## the reaction chain-C6* → CCCCC* + C* on Ru(0001), chain-C6: a chain of bare carbon atoms
rev-vdW-DF2 results
remark: this method missed its lab check
forward activation barrier from the adsorbed reactant: 1.09 eV

## AlH2I(ads) → AlH2(ads) + I(ads) on the Mo(110) surface
RPBE//rev-vdW-DF2 results
remark: a bond is so stretched that an adsorbate may be little more than its pieces
forward activation barrier from the adsorbed reactant: 0.04 eV